First-principles data

Crystal; Space group; Method; Result
In₂B₃AlAs₆; No. 8; PET-MAD-S 1.6 (machine-learned potential); "G_VRH 51.07 GPa; VRH-averaged elastic modulus E 126.9 GPa; ω_max(Γ) of the simulation cell 637.3 1/cm"
Ti₃Co₂NiGeSi₂; No. 6; MACE-MPA-0 (machine-learned potential); "G_VRH 78.09 GPa; VRH-averaged elastic modulus E 204.9 GPa; ω_max(Γ) of the simulation cell 407.6 1/cm; energy of mixing ΔE_mix (reference states: Ti₃Co₃GeSi₂ and Ti₃Ni₃GeSi₂, both in space group P6̄) -3.935 meV per atom"
Pt₆CoIrSi₈; No. 8; PET-OMat-S (machine-learned potential); "G_VRH 78.81 GPa; VRH-averaged elastic modulus E 206.8 GPa; ω_max(Γ) of the simulation cell 441.3 1/cm; energy of mixing ΔE_mix (reference states: Pt₃IrSi₄ and Pt₃CoSi₄, both in space group Cm) 3.635 meV per atom; ν (Hill average) 0.312; polycrystalline P-wave velocity 4.992 km s⁻¹"
Nb₂CrMnP₂; No. 31; MACE-MPA-0 (machine-learned potential); "G_VRH 98.45 GPa; VRH-averaged elastic modulus E 258.0 GPa; ν (Hill average) 0.310; polycrystalline P-wave velocity 6.957 km s⁻¹; aggregate shear-wave velocity VS 3.648 km s⁻¹; Debye temperature from elastic constants 513.1 K"
BaSrTiSnO₆; No. 47; SevenNet-0+D3(BJ) (machine-learned potential); "G_VRH 92.44 GPa; VRH-averaged elastic modulus E 231.5 GPa; ω_max(Γ) of the simulation cell 745.6 1/cm"
In2AlGaPAs3; Pmm2; GGA-PBEsol; "G_VRH 34.34 GPa; VRH-averaged elastic modulus E 87.75 GPa; energy of mixing ΔE_mix (reference states: In₂Ga₂PAs₃ and In₂Al₂PAs₃, both in space group Pmm2) 4.589 meV per atom; ν (Hill average) 0.278; empirically estimated Vickers hardness 5.186 GPa; polycrystalline P-wave velocity 4.771 km s⁻¹"
RuRhAl2; P4/mmm; SevenNet-0 (machine-learned potential); "G_VRH 62.64 GPa; VRH-averaged elastic modulus E 170.3 GPa; single-crystal elastic constant C11 269.6 GPa; single-crystal elastic constant C12 173.2 GPa; single-crystal elastic constant C13 167.5 GPa; single-crystal elastic constant C33 260.5 GPa"
Si5CGe4; I-4m2; PET-OMAD-S (machine-learned potential); "G_VRH 52.96 GPa; VRH-averaged elastic modulus E 133.3 GPa; single-crystal elastic constant C11 169.0 GPa; single-crystal elastic constant C12 43.21 GPa; single-crystal elastic constant C13 63.86 GPa; single-crystal elastic constant C33 147.7 GPa"
In₄Y₂ScAlN₈; No. 156; PET-OMat-S (machine-learned potential); "G_VRH 46.74 GPa; VRH-averaged elastic modulus E 124.2 GPa; single-crystal elastic constant C11 187.5 GPa; single-crystal elastic constant C12 90.52 GPa; single-crystal elastic constant C13 88.74 GPa; single-crystal elastic constant C33 180.0 GPa"
TaNbP2; Pc; GGA-PBE; "G_VRH 119.0 GPa; VRH-averaged elastic modulus E 297.0 GPa; ω_max(Γ) of the simulation cell 401.2 1/cm; energy of mixing ΔE_mix (reference states: NbP and TaP, both in space group I41md) -1.458 meV per atom; ν (Hill average) 0.248; polycrystalline P-wave velocity 6.372 km s⁻¹"
Co₂NiSn₂S₂; No. 12; PET-OMat-S (machine-learned potential); "G_VRH 46.19 GPa; VRH-averaged elastic modulus E 118.6 GPa; ω_max(Γ) of the simulation cell 395.6 1/cm; energy of mixing ΔE_mix (reference states: Ni₃Sn₂S₂ and Co₃Sn₂S₂, both in space group R3̄m) 17.02 meV per atom; ν (Hill average) 0.284; polycrystalline P-wave velocity 4.649 km s⁻¹"
Bi₄PO₄Cl; No. 12; MACE-MPA-0+D3(BJ) (machine-learned potential); "G_VRH 23.62 GPa; VRH-averaged elastic modulus E 62.26 GPa"
GeBi₂S₂Te₂; No. 160; DFT-LDA; "G_VRH 29.25 GPa; VRH-averaged elastic modulus E 72.43 GPa; single-crystal elastic constant C11 100.2 GPa; single-crystal elastic constant C12 28.18 GPa; single-crystal elastic constant C13 30.23 GPa; single-crystal elastic constant C33 54.01 GPa"
KNaNiF6; F-43m; PET-MAD-S 1.6 (machine-learned potential); "G_VRH 12.32 GPa; VRH-averaged elastic modulus E 32.31 GPa; ω_max(Γ) of the simulation cell 660.0 1/cm; ν (Hill average) 0.311; polycrystalline P-wave velocity 3.716 km s⁻¹; aggregate shear-wave velocity VS 1.946 km s⁻¹"
Mg₃LiAu₂; No. 164; MACE-MPA-0 (machine-learned potential); "G_VRH 26.95 GPa; VRH-averaged elastic modulus E 69.78 GPa; ω_max(Γ) of the simulation cell 328.7 1/cm; energy of mixing ΔE_mix (reference states: MgAu and MgLi, both in space group Pm3̄m) -109.7 meV per atom; ν (Hill average) 0.295; polycrystalline P-wave velocity 3.565 km s⁻¹"
AgSe₃; No. 229; MACE-MPA-0 (machine-learned potential); "G_VRH 27.07 GPa; VRH-averaged elastic modulus E 70.69 GPa; single-crystal elastic constant C11 128.8 GPa; single-crystal elastic constant C12 26.62 GPa; single-crystal elastic constant C44 17.18 GPa; ω_max(Γ) of the simulation cell 137.9 1/cm"